DFT results

defect chalcopyrite In₂CdSe₄ / r²SCAN with spin–orbit coupling / valence split off energy: 0.36 eV / valence spin splitting: 0.00 meV / conduction spin splitting: 0.00 meV / conduction spin splitting coefficient α: 0.06 eV Å
MgCd3Te4 [P-43m] / r²SCAN with spin–orbit coupling / valence split off energy: 0.82 eV / valence spin splitting: 0.00 meV / conduction spin splitting: 0.00 meV
strontium nickel titanium oxide (Sr₂NiTiO₆) [Fm3̄m, #225] / r²SCAN with spin–orbit coupling / valence split off energy: 0.019 eV / valence spin splitting: 0.00 meV / valence spin splitting coefficient α: 0.00 eV Å / conduction spin splitting: 0.00 meV / conduction spin splitting coefficient α: 0.00 eV Å
In₃ZnAsSe₄ [P1, #1] / r²SCAN with spin–orbit coupling / valence split off energy: 0.36 eV / valence spin splitting: 6 meV / valence spin splitting coefficient α: 0.29 eV Å / conduction spin splitting: 0.00 meV / conduction spin splitting coefficient α: 0.07 eV Å
In₂Cu₂TeS₃ [C2, #5] / r²SCAN with spin–orbit coupling / valence split off energy: 0.079 eV / valence spin splitting: 2 meV / valence spin splitting coefficient α: 0.20 eV Å / conduction spin splitting: 13 meV / conduction spin splitting coefficient α: 0.84 eV Å
aluminum antimonide (AlSb) / r²SCAN with spin–orbit coupling / valence split off energy: 0.66 eV / valence spin splitting: 0.00 meV / conduction spin splitting: 1 meV
Sr5CaTe6 [C2/m] / r²SCAN with spin–orbit coupling / valence split off energy: 0.85 eV / valence spin splitting: 0.00 meV / valence spin splitting coefficient α: 0.00 eV Å / conduction spin splitting: 0.00 meV / conduction spin splitting coefficient α: 0.00 eV Å
Ra2CaSeO6 [Fm-3m] / r²SCAN with spin–orbit coupling / valence split off energy: 0.018 eV / valence spin splitting: 0.00 meV / valence spin splitting coefficient α: 0.00 eV Å / conduction spin splitting: 0.00 meV / conduction spin splitting coefficient α: 0.00 eV Å
scandium selenide (Sc₂Se₃) [P2₁/m, #11] / r²SCAN with spin–orbit coupling / valence split off energy: 0.41 eV / valence spin splitting: 0.00 meV / valence spin splitting coefficient α: 0.00 eV Å / conduction spin splitting: 0.00 meV / conduction spin splitting coefficient α: 0.00 eV Å
mercury zinc selenide (HgZnSe₂) [Cm, #8] / r²SCAN with spin–orbit coupling / valence split off energy: 0.30 eV / valence spin splitting: 0.00 meV / valence spin splitting coefficient α: 0.26 eV Å / conduction spin splitting: 0.00 meV / conduction spin splitting coefficient α: 0.12 eV Å
ScBe3As3 [R-3] / r²SCAN with spin–orbit coupling / valence split off energy: 0.34 eV / valence spin splitting: 0.00 meV / valence spin splitting coefficient α: 0.00 eV Å / conduction spin splitting: 0.00 meV / conduction spin splitting coefficient α: 0.00 eV Å
SrCa2Te3 [Immm] / r²SCAN with spin–orbit coupling / valence split off energy: 0.86 eV / valence spin splitting: 0.00 meV / valence spin splitting coefficient α: 0.00 eV Å / conduction spin splitting: 0.00 meV / conduction spin splitting coefficient α: 0.00 eV Å
ZrSe2 [R-3m] / r²SCAN with spin–orbit coupling / valence split off energy: 0.47 eV / valence spin splitting: 0.00 meV / valence spin splitting coefficient α: 0.00 eV Å / conduction spin splitting: 0.00 meV / conduction spin splitting coefficient α: 0.00 eV Å
rubidium barium cobalt hydride (RbBaCoH₆) [F4̄3m, #216] / r²SCAN with spin–orbit coupling / valence split off energy: 0.083 eV / valence spin splitting: 0.00 meV / conduction spin splitting: 0.00 meV
barium magnesium arsenide (Ba₂MgAs₂) [Cmc2₁, #36] / r²SCAN with spin–orbit coupling / valence split off energy: 0.18 eV / valence spin splitting: 0.00 meV / valence spin splitting coefficient α: 0.23 eV Å / conduction spin splitting: 0.00 meV / conduction spin splitting coefficient α: 0.06 eV Å
calcium tin fluoride (Ca₃SnF₂) [Cmcm, #63] / r²SCAN with spin–orbit coupling / valence split off energy: 0.30 eV / valence spin splitting: 0.00 meV / valence spin splitting coefficient α: 0.00 eV Å / conduction spin splitting: 0.00 meV / conduction spin splitting coefficient α: 0.00 eV Å
Ge₅Si₁₁ [P1, #1] / r²SCAN with spin–orbit coupling / valence split off energy: 0.13 eV / valence spin splitting: 0.00 meV / conduction spin splitting: 0.00 meV
cubic BN / r²SCAN with spin–orbit coupling / valence split off energy: 0.021 eV / valence spin splitting: 0.00 meV / conduction spin splitting: 0.00 meV
cubic antiperovskite K₃OBr / r²SCAN with spin–orbit coupling / valence split off energy: 0.023 eV / valence spin splitting: 0.00 meV / valence spin splitting coefficient α: 0.00 eV Å / conduction spin splitting: 0.00 meV / conduction spin splitting coefficient α: 0.00 eV Å
cesium lutetium selenide (CsLu₅Se₈) [C2/m, #12] / r²SCAN with spin–orbit coupling / valence split off energy: 0.41 eV / valence spin splitting: 0.00 meV / valence spin splitting coefficient α: 0.00 eV Å / conduction spin splitting: 0.00 meV / conduction spin splitting coefficient α: 0.00 eV Å
titanium ruthenium arsenide (Ti₂Ru₃As₂) [R3m, #160] / r²SCAN with spin–orbit coupling / valence split off energy: 0.12 eV / valence spin splitting: 0.00 meV / valence spin splitting coefficient α: 0.06 eV Å / conduction spin splitting: 0.00 meV
CaLuCuSe3 [Cmcm] / r²SCAN with spin–orbit coupling / valence split off energy: 0.21 eV / valence spin splitting: 0.00 meV / valence spin splitting coefficient α: 0.00 eV Å / conduction spin splitting: 0.00 meV / conduction spin splitting coefficient α: 0.00 eV Å
silver gallium aluminum selenide (Ag₂GaAlSe₄) [I4̄, #82] / r²SCAN with spin–orbit coupling / valence split off energy: 0.21 eV / valence spin splitting: 33 meV / valence spin splitting coefficient α: 0.37 eV Å / conduction spin splitting: 0.00 meV
Sr3SbAs [Pmmn] / r²SCAN with spin–orbit coupling / valence split off energy: 0.22 eV / valence spin splitting: 0.00 meV / valence spin splitting coefficient α: 0.00 eV Å / conduction spin splitting: 0.00 meV / conduction spin splitting coefficient α: 0.00 eV Å
rubidium potassium tantalum telluride (RbK₂TaTe₄) [I4̄2m, #121] / r²SCAN with spin–orbit coupling / valence split off energy: 0.43 eV / valence spin splitting: 7 meV / valence spin splitting coefficient α: 0.15 eV Å / conduction spin splitting: 4 meV / conduction spin splitting coefficient α: 0.09 eV Å
copper cadmium gallium telluride (CuCd₂GaTe₄) [I4̄2m, #121] / r²SCAN with spin–orbit coupling / valence split off energy: 0.58 eV / valence spin splitting: 0.00 meV / valence spin splitting coefficient α: 0.06 eV Å / conduction spin splitting: 0.00 meV
Zn₄Se₃S [P4̄3m, #215] / r²SCAN with spin–orbit coupling / valence split off energy: 0.31 eV / valence spin splitting: 0.00 meV / conduction spin splitting: 0.00 meV
strontium calcium selenide (Sr₃CaSe₄) [Cmmm, #65] / r²SCAN with spin–orbit coupling / valence split off energy: 0.40 eV / valence spin splitting: 0.00 meV / valence spin splitting coefficient α: 0.00 eV Å / conduction spin splitting: 0.00 meV / conduction spin splitting coefficient α: 0.00 eV Å
LiAuGa2Se4 [I-4] / r²SCAN with spin–orbit coupling / valence split off energy: 0.10 eV / valence spin splitting: 6 meV / valence spin splitting coefficient α: 0.18 eV Å / conduction spin splitting: 0.00 meV / conduction spin splitting coefficient α: 0.26 eV Å
chalcopyrite GaInP₂ / r²SCAN with spin–orbit coupling / valence split off energy: 0.090 eV / valence spin splitting: 0.00 meV / conduction spin splitting: 0.00 meV
cesium strontium iridium chloride (CsSrIrCl₆) [P312, #149] / r²SCAN with spin–orbit coupling / valence split off energy: 0.60 eV / valence spin splitting: 14 meV / conduction spin splitting: 4 meV
Al₂Cu₂Te₃Se [C2, #5] / r²SCAN with spin–orbit coupling / valence split off energy: 0.39 eV / valence spin splitting: 2 meV / valence spin splitting coefficient α: 0.22 eV Å / conduction spin splitting: 2 meV / conduction spin splitting coefficient α: 0.19 eV Å